Simulation summary

## Al₂O₃(0001) (α phase, clean surface), I atom (in I3Si; bonded to Si) of reacted SiI4 (split into I3Si (on Al and O) and I (on Al)), 0.73 nm⁻² coverage
PBEsol ΔSCF on r2SCAN+rVV10 geometries results
remark: not checked against measurements; other products may be lower
I 3d5/2 core-level shift (CLS) from the line of I bound to Si in gas-phase SiI₄: -0.76 eV

## (101)-oriented α-cristobalite SiO₂ with a single-silanol surface concentration of 4.9 × 10¹⁴ cm⁻², I atom (in H2ISi; bonded to Si; accepting an H bond from O) of the adsorbed product of the step O-H* + SiH2I2 → O-SiH2I* + HI, 0.61 nm⁻² coverage
PBEsol ΔSCF on r2SCAN+rVV10 geometries results
remark: not checked against measurements; the product may have lower forms
I 3d5/2 core-level shift (CLS) from the line of I bound to Si in gas-phase SiH₂I₂: -0.41 eV